First-principles data

Formula; Space group; Method; Hole density of states mass [m_e]; Effective density of valence states at 300 K [per cm³]; Distance to the next valence band of its spin [eV]
CuTcO₄Br; P-1, no. 2; DFT (r2SCAN); 8.7; 6.5e+20; 0.00